Relaxed structures from a DFT study of In on Ga's site at the P core of the 30° Shockley partial in GaP (F-43m)

They can include metastable forms and reference structures, such as a clean host or a free molecule. Learned potentials proposed many of the starting structures, and made any amorphous part.

The defect in the dipole's cell (Ga287InP288, charge +2), relaxed in r2SCAN:
576
Lattice="20.6184 -18.908 0.9328 19.5518 18.908 -0.8187 0 0 15.4207" pbc="T T T"
P 12.016 9.038 -0.339
Ga 27.621 9.825 -0.28
P 16.536 5.895 -0.174
Ga 25.432 6.681 -0.185
P 18.737 9.031 -0.159
P 25.409 9.032 -0.2
Ga 14.259 9.82 -0.228
Ga 20.963 9.811 -0.152
P 14.282 12.191 -0.21
Ga 23.181 12.947 -0.151
P 21.069 2.742 -0.058
Ga 16.602 3.54 -0.107
Ga 23.278 3.533 -0.076
P 23.221 5.888 -0.139
Ga 18.764 6.673 -0.141
P 20.962 12.169 -0.125
Ga 16.526 12.967 -0.138
P 16.584 15.332 -0.063
P 23.198 15.302 -0.084
Ga 14.649 0.398 0.044
Ga 18.828 16.132 -0.034
P 12.499 -0.443 0.117
Ga 21.186 0.386 0.055
Ga 12.499 -2.81 0.267
Ga 25.814 -2.762 0.256
P 28.165 -6.681 0.399
Ga 10.321 -6.076 0.434
P 10.357 -3.768 0.429
P 30.425 -3.472 0.421
Ga 30.404 -5.864 0.495
P 8.071 -6.744 0.564
Ga 5.852 -2.829 0.656
P 5.858 -0.471 0.715
Ga 32.693 -2.711 0.811
Ga 3.742 0.417 0.901
P 39.616 -0.405 1.037
Ga 37.416 0.403 1.09
P 32.843 -0.353 1.182
P 4.068 2.764 1.156
Ga 6.333 3.566 1.221
P 6.383 5.923 1.316
Ga 33.163 3.623 1.435
P 9.301 -0.652 1.539
P 33.204 5.964 1.471
Ga 8.644 6.661 1.503
P 10.99 2.696 1.633
P 30.953 2.894 1.62
Ga 28.748 6.748 1.626
P 28.743 9.085 1.632
Ga 10.896 9.85 1.563
Ga 13.218 3.529 1.736
P 13.166 5.891 1.663
P 26.555 5.91 1.735
Ga 15.403 6.676 1.738
P 15.387 9.039 1.712
Ga 24.298 9.815 1.737
P 17.727 2.747 1.846
Ga 26.595 3.554 1.807
P 19.885 5.889 1.796
Ga 22.106 6.673 1.79
P 22.079 9.03 1.773
Ga 17.622 9.819 1.765
P 17.635 12.182 1.792
P 24.294 12.17 1.761
Ga 19.866 12.967 1.812
P 28.88 -0.397 1.935
P 24.398 2.747 1.857
Ga 19.948 3.531 1.859
P 19.914 15.33 1.887
Ga 22.144 16.127 1.873
P 15.66 -0.398 2.033
P 22.314 -0.407 1.993
Ga 11.346 0.372 1.974
Ga 17.871 0.393 1.997
Ga 24.512 0.391 1.977
P 18.009 -16.14 2.106
Ga 20.239 -15.342 2.079
P 20.233 -3.545 2.112
Ga 15.782 -2.756 2.131
Ga 22.453 -2.763 2.122
P 20.298 -12.983 2.159
Ga 15.871 -12.171 2.215
Ga 22.532 -12.198 2.174
P 15.871 -9.82 2.239
P 22.55 -9.837 2.203
Ga 18.093 -9.04 2.2
P 18.069 -6.684 2.185
P 24.775 -6.693 2.227
Ga 20.291 -5.903 2.174
P 13.576 -3.559 2.215
P 26.968 -3.545 2.216
Ga 30.93 0.634 2.233
Ga 24.785 -9.056 2.25
Ga 13.615 -5.917 2.256
Ga 27.01 -5.91 2.3
Ga 9.204 -2.917 2.279
Ga 29.194 -2.726 2.264
P 29.281 -9.866 2.397
Ga 11.42 -9.067 2.367
P 11.407 -6.723 2.39
P 31.534 -6.675 2.451
Ga 6.956 -5.954 2.506
Ga 33.785 -5.919 2.641
P 6.971 -3.598 2.553
P 33.84 -3.551 2.715
In 7.222 0.4 2.654
Ga 36.105 -2.78 2.807
P 2.73 -0.41 2.848
Ga 0.534 0.403 2.893
P 36.328 -0.418 3.001
Ga 34.145 0.376 3.076
P 7.518 2.854 3.175
P 34.253 2.76 3.306
Ga 32.099 6.735 3.417
Ga 9.81 3.484 3.491
P 9.792 5.863 3.466
P 29.862 6.026 3.542
P 12.023 9.05 3.516
Ga 29.88 3.708 3.557
Ga 12.026 6.674 3.566
Ga 14.264 9.825 3.628
Ga 27.629 9.842 3.576
P 14.283 12.192 3.645
P 14.353 2.742 3.706
P 27.728 2.762 3.716
P 16.529 5.889 3.683
P 23.228 5.893 3.717
Ga 18.76 6.672 3.716
Ga 25.439 6.69 3.666
P 18.738 9.033 3.696
P 25.416 9.044 3.656
Ga 20.965 9.816 3.704
P 20.973 12.177 3.731
Ga 16.524 12.967 3.722
Ga 23.197 12.962 3.706
P 21.076 2.745 3.798
Ga 16.589 3.529 3.753
Ga 23.284 3.536 3.778
P 16.579 15.329 3.801
P 23.24 15.323 3.776
Ga 18.818 16.129 3.828
P 19.01 -0.401 3.922
P 25.611 -0.407 3.931
Ga 14.482 0.392 3.931
Ga 21.213 0.389 3.914
Ga 27.798 0.384 3.874
P 21.336 -16.139 3.999
Ga 16.912 -15.338 4.049
Ga 23.577 -15.343 4.019
Ga 19.118 -2.758 4.031
P 12.237 -0.417 4.032
P 16.968 -12.978 4.123
P 23.644 -12.982 4.104
Ga 19.192 -12.19 4.094
P 19.203 -9.83 4.124
Ga 21.431 -9.048 4.127
P 21.413 -6.688 4.11
Ga 16.958 -5.902 4.114
Ga 23.642 -5.911 4.139
P 23.587 -3.551 4.07
P 16.905 -3.546 4.055
Ga 12.443 -2.77 4.129
Ga 25.811 -2.761 4.108
Ga 25.885 -12.198 4.174
P 25.916 -9.831 4.192
Ga 14.764 -9.043 4.177
P 14.742 -6.692 4.168
P 28.171 -6.672 4.25
P 30.44 -3.451 4.25
P 12.55 -9.837 4.26
Ga 28.16 -9.053 4.298
Ga 10.261 -5.898 4.306
Ga 30.41 -5.846 4.34
P 10.222 -3.509 4.313
P 8.061 -6.715 4.421
Ga 5.918 -2.817 4.551
Ga 32.732 -2.746 4.644
Ga 31.014 0.629 4.733
P 6.098 -0.46 4.753
Ga 3.892 0.399 4.775
P 39.588 -0.41 4.912
P 33.065 -0.415 5.019
Ga 37.401 0.405 4.961
P 4.086 2.763 5.004
Ga 6.338 3.566 5.095
P 6.389 5.924 5.182
Ga 33.197 3.629 5.251
P 33.217 5.968 5.319
P 31.002 2.876 5.424
Ga 8.647 6.664 5.356
Ga 10.896 9.853 5.417
P 10.948 2.679 5.512
P 13.154 5.876 5.522
Ga 28.75 6.749 5.486
P 28.744 9.086 5.492
Ga 13.199 3.507 5.603
Ga 26.601 3.554 5.624
P 26.557 5.911 5.588
Ga 15.395 6.667 5.596
Ga 22.105 6.672 5.642
P 15.383 9.033 5.568
P 22.076 9.028 5.628
Ga 17.619 9.814 5.621
Ga 24.295 9.809 5.593
P 17.635 12.178 5.648
P 24.287 12.162 5.623
P 17.73 2.747 5.698
P 24.404 2.748 5.712
Ga 19.949 3.532 5.711
P 19.885 5.889 5.65
Ga 19.867 12.966 5.667
P 19.915 15.329 5.74
Ga 22.143 16.133 5.722
P 15.677 -0.405 5.831
P 29.085 -0.341 5.773
Ga 17.88 0.393 5.821
Ga 24.522 0.392 5.846
Ga 20.235 -15.337 5.935
P 22.321 -0.404 5.866
P 18.007 -16.138 5.958
P 20.298 -12.978 6.013
Ga 22.53 -12.189 6.031
P 18.071 -6.681 6.045
Ga 20.295 -5.901 6.032
P 13.579 -3.565 6.036
P 20.237 -3.543 5.973
Ga 15.783 -2.761 5.97
Ga 22.458 -2.761 5.98
Ga 11.172 0.367 6.036
Ga 15.881 -12.167 6.064
P 15.876 -9.816 6.096
P 22.554 -9.828 6.058
Ga 18.098 -9.037 6.056
Ga 24.79 -9.047 6.108
P 24.786 -6.681 6.081
Ga 13.62 -5.921 6.095
Ga 27.024 -5.895 6.149
P 26.997 -3.524 6.061
Ga 29.228 -2.69 6.095
Ga 11.421 -9.069 6.184
P 11.41 -6.725 6.181
P 29.282 -9.863 6.251
P 31.532 -6.671 6.302
Ga 6.953 -5.983 6.38
Ga 9.154 -2.886 6.365
Ga 33.786 -5.93 6.501
P 6.952 -3.64 6.46
P 33.84 -3.563 6.576
Ga 36.101 -2.778 6.671
P 2.726 -0.403 6.669
Ga 0.532 0.407 6.728
Ga 7.062 0.408 6.732
P 36.314 -0.412 6.888
Ga 34.144 0.435 6.928
P 7.457 2.738 7.027
P 9.147 -0.595 7.06
P 34.262 2.791 7.154
Ga 29.883 3.635 7.347
P 9.766 5.845 7.323
Ga 32.101 6.748 7.258
Ga 9.755 3.462 7.355
P 29.883 5.973 7.384
Ga 12.01 6.66 7.42
P 12.015 9.04 7.37
Ga 27.623 9.821 7.437
P 16.534 5.896 7.539
Ga 25.434 6.68 7.518
P 25.411 9.031 7.512
Ga 14.259 9.816 7.485
P 14.283 12.186 7.505
P 14.376 2.741 7.559
P 27.721 2.784 7.562
Ga 16.599 3.54 7.605
Ga 23.281 3.534 7.628
P 23.223 5.889 7.573
Ga 18.763 6.675 7.57
P 18.738 9.034 7.553
Ga 20.964 9.815 7.559
P 20.966 12.175 7.588
Ga 16.526 12.965 7.578
Ga 23.187 12.957 7.563
P 23.208 15.316 7.633
Ga 27.894 0.438 7.659
P 21.071 2.743 7.653
P 16.583 15.331 7.659
Ga 18.828 16.131 7.687
P 12.47 -0.443 7.841
P 18.977 -0.398 7.781
P 25.699 -0.397 7.771
Ga 14.627 0.396 7.761
Ga 21.19 0.387 7.771
P 21.336 -16.136 7.851
Ga 16.931 -15.329 7.906
Ga 23.58 -15.341 7.867
P 16.891 -3.541 7.911
P 23.607 -3.541 7.924
Ga 19.107 -2.755 7.886
P 16.973 -12.972 7.977
P 23.644 -12.98 7.955
Ga 19.198 -12.186 7.95
Ga 25.885 -12.197 8.033
P 19.209 -9.827 7.979
Ga 14.757 -9.039 8.03
Ga 21.437 -9.044 7.983
P 14.729 -6.685 8.024
P 21.423 -6.683 7.965
Ga 16.949 -5.899 7.969
Ga 23.653 -5.903 7.993
Ga 12.495 -2.809 7.979
Ga 25.837 -2.757 7.954
P 12.533 -9.814 8.111
P 25.914 -9.831 8.05
P 28.167 -6.676 8.105
P 30.422 -3.465 8.103
Ga 28.159 -9.058 8.154
Ga 10.317 -6.059 8.152
Ga 30.406 -5.863 8.196
P 10.347 -3.745 8.153
P 8.074 -6.749 8.281
Ga 5.862 -2.797 8.398
Ga 32.695 -2.781 8.489
P 5.894 -0.421 8.566
Ga 3.748 0.423 8.644
P 32.961 -0.406 8.806
P 39.615 -0.407 8.776
Ga 37.42 0.405 8.824
P 4.056 2.771 8.867
Ga 6.328 3.541 8.944
P 6.383 5.904 9.037
Ga 33.222 3.642 9.103
Ga 30.979 0.641 9.215
P 33.214 5.975 9.166
Ga 8.639 6.654 9.217
P 9.213 -0.606 9.324
P 10.986 2.694 9.339
P 30.994 2.921 9.301
Ga 28.762 6.721 9.329
P 28.752 9.063 9.345
Ga 10.893 9.843 9.273
Ga 13.215 3.527 9.446
P 13.162 5.889 9.372
P 26.559 5.91 9.441
P 15.384 9.038 9.426
Ga 24.297 9.812 9.447
Ga 26.594 3.56 9.484
P 19.883 5.889 9.506
Ga 15.4 6.674 9.451
Ga 22.104 6.674 9.498
P 22.078 9.03 9.483
Ga 17.62 9.817 9.477
P 17.634 12.18 9.506
P 24.294 12.167 9.472
Ga 19.866 12.966 9.526
P 17.726 2.746 9.555
P 24.404 2.747 9.562
Ga 19.946 3.532 9.567
P 19.914 15.328 9.603
Ga 22.142 16.128 9.589
P 15.656 -0.401 9.739
P 22.344 -0.402 9.701
P 28.994 -0.387 9.691
Ga 11.306 0.37 9.697
Ga 17.866 0.392 9.704
Ga 24.552 0.393 9.677
P 18.012 -16.137 9.819
Ga 20.242 -15.338 9.794
P 20.242 -3.541 9.821
Ga 15.782 -2.759 9.839
Ga 22.464 -2.759 9.829
P 20.299 -12.978 9.871
Ga 15.884 -12.166 9.917
Ga 22.533 -12.194 9.888
P 15.875 -9.817 9.946
P 22.554 -9.831 9.915
Ga 18.098 -9.037 9.908
P 18.073 -6.681 9.894
P 24.784 -6.682 9.939
Ga 20.297 -5.9 9.883
P 13.577 -3.563 9.922
P 26.992 -3.532 9.924
Ga 24.788 -9.048 9.966
Ga 13.617 -5.921 9.964
Ga 27.022 -5.904 10.009
Ga 9.191 -2.896 10.006
Ga 29.236 -2.754 9.98
P 29.278 -9.871 10.108
Ga 11.423 -9.074 10.071
P 11.41 -6.729 10.096
P 31.528 -6.679 10.159
Ga 6.958 -5.967 10.217
P 6.976 -3.618 10.266
Ga 7.214 0.386 10.349
Ga 33.779 -5.93 10.355
P 33.824 -3.555 10.428
Ga 36.088 -2.782 10.521
P 2.718 -0.411 10.573
Ga 0.525 0.405 10.623
P 36.256 -0.408 10.72
Ga 34.088 0.455 10.778
P 7.501 2.705 10.855
P 34.249 2.803 11.018
Ga 32.109 6.723 11.122
Ga 9.782 3.439 11.194
P 9.775 5.83 11.175
P 29.88 5.976 11.249
P 12.014 9.036 11.227
Ga 29.848 3.648 11.258
Ga 12.013 6.655 11.276
Ga 14.255 9.82 11.341
Ga 27.633 9.829 11.282
P 14.353 2.74 11.415
P 27.697 2.783 11.428
P 16.528 5.888 11.394
P 23.227 5.892 11.424
Ga 18.759 6.672 11.426
Ga 25.437 6.687 11.373
P 18.739 9.032 11.407
P 25.416 9.04 11.364
Ga 20.967 9.817 11.414
P 14.274 12.192 11.362
P 20.978 12.179 11.441
Ga 16.517 12.966 11.432
Ga 23.203 12.967 11.416
P 21.075 2.744 11.503
Ga 16.589 3.528 11.462
Ga 23.282 3.537 11.481
P 16.566 15.332 11.513
P 23.254 15.331 11.484
Ga 18.808 16.128 11.539
P 19.012 -0.403 11.622
P 25.66 -0.406 11.638
Ga 14.484 0.389 11.636
Ga 21.214 0.389 11.61
Ga 27.835 0.443 11.591
P 21.332 -16.138 11.716
Ga 23.575 -15.343 11.735
Ga 19.119 -2.759 11.738
P 12.244 -0.424 11.734
Ga 16.93 -15.327 11.763
P 16.966 -12.97 11.835
P 23.641 -12.983 11.818
Ga 19.194 -12.185 11.806
P 19.203 -9.826 11.835
Ga 21.433 -9.045 11.838
P 21.416 -6.684 11.821
Ga 16.958 -5.905 11.822
Ga 23.647 -5.905 11.85
P 16.906 -3.549 11.763
P 23.598 -3.543 11.78
Ga 12.446 -2.777 11.837
Ga 25.829 -2.766 11.819
Ga 25.884 -12.207 11.888
P 25.913 -9.838 11.905
Ga 14.765 -9.049 11.886
P 14.742 -6.697 11.877
P 12.55 -9.849 11.965
Ga 28.157 -9.063 12.011
P 28.164 -6.682 11.964
Ga 10.266 -5.912 12.011
P 10.23 -3.526 12.016
P 30.422 -3.481 11.98
P 8.067 -6.731 12.127
Ga 30.405 -5.879 12.059
Ga 5.936 -2.799 12.239
P 6.183 -0.431 12.332
Ga 32.693 -2.774 12.356
Ga 3.935 0.391 12.459
P 39.542 -0.408 12.62
P 32.934 -0.398 12.681
Ga 37.349 0.41 12.68
P 4.091 2.754 12.713
Ga 6.352 3.522 12.782
P 6.395 5.891 12.881
Ga 33.211 3.64 12.987
P 33.208 5.974 13.04
Ga 8.645 6.651 13.065
Ga 10.894 9.843 13.13
Ga 30.958 0.642 13.168
P 10.949 2.668 13.217
P 30.982 2.924 13.184
P 13.152 5.872 13.232
Ga 28.753 6.73 13.195
P 28.747 9.071 13.196
Ga 13.198 3.503 13.311
P 26.552 5.914 13.297
Ga 15.393 6.665 13.305
P 15.381 9.031 13.278
P 22.076 9.026 13.337
Ga 17.618 9.813 13.33
Ga 24.295 9.806 13.301
P 24.288 12.158 13.331
P 17.732 2.746 13.406
P 24.39 2.747 13.418
Ga 19.95 3.531 13.42
Ga 26.578 3.566 13.361
P 19.886 5.888 13.359
Ga 22.105 6.67 13.352
P 17.634 12.177 13.355
Ga 19.866 12.965 13.374
P 19.915 15.328 13.443
Ga 22.143 16.132 13.424
P 15.686 -0.407 13.532
Ga 17.887 0.392 13.523
Ga 24.509 0.391 13.541
P 22.312 -0.406 13.56
P 28.965 -0.396 13.563
P 17.996 -16.137 13.678
Ga 20.23 -15.337 13.651
P 20.291 -12.978 13.726
Ga 22.526 -12.192 13.743
Ga 20.292 -5.903 13.742
P 13.582 -3.569 13.745
P 20.234 -3.544 13.681
Ga 15.785 -2.763 13.678
Ga 22.455 -2.763 13.688
Ga 11.195 0.357 13.732
Ga 15.88 -12.168 13.781
P 15.871 -9.818 13.809
P 22.549 -9.83 13.77
Ga 18.094 -9.038 13.768
Ga 24.785 -9.05 13.817
P 18.068 -6.682 13.755
P 24.78 -6.685 13.793
Ga 13.621 -5.926 13.805
P 26.983 -3.536 13.786
Ga 11.423 -9.083 13.893
P 11.414 -6.741 13.885
Ga 27.018 -5.908 13.867
Ga 29.226 -2.761 13.854
P 29.28 -9.874 13.962
P 31.528 -6.68 14.021
Ga 6.954 -5.989 14.077
P 6.957 -3.648 14.146
Ga 9.166 -2.911 14.059
Ga 33.776 -5.916 14.215
P 33.814 -3.54 14.3
P 2.727 -0.403 14.342
Ga 36.08 -2.774 14.381
Ga 0.531 0.406 14.412
Ga 7.097 0.393 14.367
P 36.227 -0.403 14.594
P 9.18 -0.619 14.719
Ga 34.036 0.443 14.718
P 7.468 2.723 14.736
P 34.236 2.797 14.893
P 9.768 5.84 15.032
Ga 32.092 6.744 14.991
Ga 9.763 3.455 15.063
P 29.868 5.981 15.106
Ga 12.012 6.658 15.132
Ga 29.848 3.646 15.155
P 14.379 2.741 15.268
P 27.689 2.779 15.281
Ga 27.794 0.433 15.447
P 18.974 -0.4 15.487
P 25.621 -0.407 15.478
P 21.339 -16.14 15.559
Ga 16.914 -15.332 15.626
Ga 23.586 -15.348 15.577
P 16.888 -3.542 15.622
P 23.589 -3.549 15.635
Ga 19.105 -2.756 15.595
P 16.963 -12.975 15.694
P 23.644 -12.986 15.663
Ga 19.19 -12.189 15.664
Ga 25.886 -12.204 15.727
P 19.203 -9.83 15.691
Ga 14.753 -9.041 15.745
Ga 21.431 -9.049 15.694
P 14.727 -6.686 15.737
P 21.414 -6.689 15.676
Ga 16.946 -5.9 15.681
Ga 23.643 -5.91 15.705
P 12.529 -9.816 15.827
P 25.913 -9.837 15.753
Ga 28.158 -9.062 15.863
